Computed values

MgCo2B2 [I4/mmm] by SevenNet-l3i5 (machine-learned potential) -> arithmetic mean of the Voigt and Reuss shear moduli 59.14 GPa, Hill Young's modulus E<sub>H</sub> 159.6 GPa, elastic modulus C<sub>11</sub> 291.1 GPa, elastic modulus C<sub>12</sub> 160.9 GPa, elastic modulus C<sub>13</sub> 113.6 GPa, elastic modulus C<sub>33</sub> 248.0 GPa
InAl<sub>4</sub>PAs<sub>4</sub> [Cm, no. 8], Se<sub>P</sub>, 1 in 5 by DFT-LDA (remark: doubtful: it includes the strain energy of another functional's geometry) -> substitutional energy 0.57 eV
SrCo<sub>2</sub>Ga<sub>2</sub>(1 0 0) surface [I4/mmm, no. 139], 8.3 Å film by DFT-LDA (remark: doubtful) -> density of states within about 0.2 eV of the Fermi energy 1.192 states/eV per atom, spin polarization near E<sub>F</sub> -35.48 %
Ti2Co3Ga [P-3m1] by DFT (PBEsol) -> shear sound speed (polycrystalline) 3.439 km/s, Debye characteristic temperature from elastic data 496.3 K
Rb<sub>4</sub>O<sub>8</sub>ICl<sub>3</sub> [Imm2, no. 44] by HSE06 hybrid DFT -> calculated band gap E<sub>g</sub> 3.24 eV
Ir<sub>3</sub>Ni<sub>7</sub> [C2/m, no. 12], neutral H<sub>i</sub>, 30-atom cell, Ir-rich by r²SCAN+SOC (remark: doubtful: it includes the strain energy of another functional's geometry) -> defect formation enthalpy ΔH<sub>f</sub> 0.31 eV
ZnSiO<sub>3</sub> [R3c, no. 161] by DFT (PBEsol) -> electron effective mass m* 0.32 m_0
SrCu<sub>2</sub>SnSb<sub>2</sub> [P-3m1, no. 164], neutral V<sub>Sb</sub>, 24-atom cell by r2SCAN meta-GGA -> mean radial displacement of the defect's first coordination shell (positive outward) 0.129 Å, max. displacement of host atoms 1.009 Å
Ta<sub>2</sub>VPd<sub>9</sub> [P4/mmm, no. 123] by DFT (PBEsol) (remark: not the ground state) -> density of states within about 0.4 eV of the Fermi energy 0.882 states/eV per atom, spin polarization near E<sub>F</sub> 49.98 %, largest local magnetic moment (spin contribution) 2.244 μB
WTe<sub>2</sub>, 2D sheet by TPSS -> calculated widest gap in the density of states around E<sub>F</sub> 1.123 eV, calculated highest occupied to lowest unoccupied eigenvalue gap 1.123 eV
InGaAlN<sub>2</sub>P [C2, no. 5] by DFT (PBEsol) (remark: doubtful: it relaxed to a cell whose proportions differ from the given one's by over 8%) -> V/N 15.1 Å³/atom
InGa<sub>2</sub>AlO<sub>6</sub>(0 0 1) surface [C2/c, no. 15], 7.8 Å film by DFT (PBEsol) -> electron affinity (EA) 5.03 eV
TaNbSn<sub>4</sub> [I4/mcm, no. 140], neutral V<sub>Sn</sub>, 24-atom cell by DFT (PBEsol) -> density of states within about 0.4 eV of the Fermi energy 0.598 states/eV per atom
YScAlN<sub>3</sub> [Cm, no. 8] by evGW0@r²SCAN -> calculated band gap E<sub>g</sub> 1.64 eV
Y<sub>3</sub>Co<sub>2</sub>, slab cut parallel to the (0001) plane, about 12 Å thick, with La for the outermost Y by HSEsol -> density of states within about 0.2 eV of the Fermi energy 0.480 states/eV per atom
MgBeSi<sub>2</sub>P<sub>4</sub> [I-4, no. 82], Au<sub>Mg</sub>, 1 in 4 by MACE-MPA-0 (machine-learned potential) -> substitutional energy 1.00 eV